{"compound": "silicon zinc gallium germanium oxide glass (Zn/(Si+Zn+Ga+Ge) = 0.3, Ga/(Si+Zn+Ga+Ge) = 0.2, Ge/(Si+Zn+Ga+Ge) = 0.2)", "method": "r2SCAN meta-GGA", "remark": "a learned potential made the glass", "ε(0)": 8.06}
{"compound": "zirconium hafnium yttrium oxide glass (Hf/(Zr+Hf+Y) = 0.2, Y/(Zr+Hf+Y) = 0.19)", "method": "r2SCAN meta-GGA", "remark": "a learned potential made the glass", "ε(0)": 23.5}